Within r2SCAN + a Boltzmann size-effect model, B19 MoIr (Pmma) (J ∥ [001] on (110), single crystal, Fuchs-Sondheimer-type diffuse surfaces with p = 0) (remark: not checked against measurements; its bulk resistivity comes from a calculation that missed its lab check; the phonons aren't converged) is found to have an electrical resistivity at T = 295 K for a square cross-section interconnect line with 5 nm width of 28.9 micro-ohm cm, an electrical resistivity at T = 295 K for a square cross-section interconnect line with 10 nm width of 19.7 micro-ohm cm and an electrical resistivity at T = 295 K for a square cross-section interconnect line with 20 nm width of 15.2 micro-ohm cm.
Within r2SCAN-D4//ωB97X-D3(BJ), the gas-phase dissociative ionization e⁻ + tBuBr → tBu⁺ + Br + 2 e⁻ (parent molecule: tert-butyl bromide) is found to have a thermodynamic threshold energy at 0 K of 9.55 eV.